DFT results

compound & case & method & remark & result \\
\hline
wurtzite GaN with Mg on 16.7% of the cation sites and Ge on 16.7% of the cation sites & stress-free, one quasi-random Ga32Mg8Ge8N48 cell, lowest unconstrained path found for polarization reversal in 48 formula units & LDA & not checked against measurements & activation barrier for ferroelectric switching 104.8 meV per formula unit \\
GaN (wurtzite), Gd content 33.3% of cation sites & (0001)-oriented film at 0% biaxial strain, single Ga32Gd16N48 special quasirandom structure, lowest unconstrained polarization-switching path found for 48 formula units & r²SCAN+rVV10 & not checked against measurements & activation barrier for ferroelectric switching 49.7 meV per formula unit \\
polar orthorhombic ZrO2 (space group 29) with cation-site Ba at 6.25% and compensating O vacancies on 3.12% of the O sublattice & (001)-oriented film at 0% biaxial strain, single Zr30Ba2O62 special quasirandom structure, lowest unconstrained polarization-switching path found for 32 formula units & HSE06 on r²SCAN+rVV10 geometries & not checked against measurements & activation barrier for ferroelectric switching 33.5 meV per formula unit \\
wurtzite AlN with Zn on 8.33% of the cation sites and Ti on 8.33% of the cation sites & (0001) film at -2% biaxial strain, one quasi-random Al40Zn4Ti4N48 cell, uniform polarization reversal through the layered hexagonal structure & HSE06 on r²SCAN+rVV10 geometries & not checked against measurements & activation barrier for ferroelectric switching 507.2 meV per formula unit \\
ZnO (wurtzite), Hf content 2.08% of cation sites, compensating cation vacancies 2.08% of cation sites & zero stress, one Zn46HfO48 SQS supercell, best unconstrained minimum-energy path found for switching 48 f.u. & r²SCAN+rVV10 & not checked against measurements & activation barrier for ferroelectric switching 56.3 meV per formula unit \\
polar orthorhombic HfO2 (space group 29) with cation-site Lu at 6.25% and compensating O vacancies on 1.56% of the O sublattice & 0% biaxially strained (111) film, disorder represented by a single Hf30Lu2O63 SQS, concerted polarization flip, polar and spacer layers exchanging roles & HSE06 on r²SCAN+rVV10 geometries & not checked against measurements & activation barrier for ferroelectric switching 63.5 meV per formula unit \\
polar orthorhombic HfO2 (space group 29) with cation-site Y at 6.25% and compensating O vacancies on 1.56% of the O sublattice & (001) epitaxial film, biaxial strain of 0%, alloy modelled by one Hf30Y2O63 SQS, spatially uniform switching via a tetragonal structure & HSE06 on r²SCAN+rVV10 geometries & not checked against measurements; the tetragonal structure is no minimum here, so the path may pass by others & activation barrier for ferroelectric switching 66.2 meV per formula unit \\
wz-AlN:Mg,Hf with 16.7% Mg and 16.7% Hf as percentages of all cation sites & (0001)-oriented film at +2% biaxial strain, single Al32Mg8Hf8N48 special quasirandom structure, lowest unconstrained polarization-switching path found for 48 formula units & HSE06 on r²SCAN+rVV10 geometries & not checked against measurements & activation barrier for ferroelectric switching 51.8 meV per formula unit \\
polar orthorhombic (Pca21) HfO2 with Nd on 6.25% of the cation sites and compensating vacancies on 1.56% of the O sites & (001) film at -2% biaxial strain, one quasi-random Hf30Nd2O63 cell, uniform polarization reversal through the tetragonal structure & r²SCAN & not checked against measurements; the tetragonal structure is distorted & activation barrier for ferroelectric switching 71.8 meV per formula unit; energy difference between the reversed and initial states at fixed dopant positions 39.9 meV per formula unit; spontaneous polarization P_s (half the switched charge along c) 52.3 μC/cm2 \\
AlN (wurtzite), Nd content 4.17% of cation sites & zero pressure, single Al46Nd2N48 SQS realization, uniform (no nucleation or domain walls) switching through the layered hexagonal structure & r²SCAN+rVV10 & not checked against measurements & activation barrier for ferroelectric switching 253.0 meV per formula unit; energy difference between the reversed and initial states at fixed dopant positions 0.0 meV per formula unit; spontaneous polarization P_s (half the switched charge along c) 131.7 μC/cm2 \\
HfO2:(Sc,W) in the polar Pca2₁ phase, on 12.5% and 6.25% of cation sites respectively & zero stress, one Hf26Sc4W2O64 SQS supercell, best unconstrained minimum-energy path found for switching 32 f.u. & r²SCAN+rVV10 & not checked against measurements & activation barrier for ferroelectric switching 41.4 meV per formula unit \\
wz-AlN:Be,Sn with 4.17% Be and 4.17% Sn as percentages of all cation sites & zero pressure, single Al44Be2Sn2N48 SQS realization, uniform (no nucleation or domain walls) switching through the layered hexagonal structure & r²SCAN & not checked against measurements & activation barrier for ferroelectric switching 255.1 meV per formula unit; energy difference between the reversed and initial states at fixed dopant positions 1.5 meV per formula unit; spontaneous polarization P_s (half the switched charge along c) 134.5 μC/cm2 \\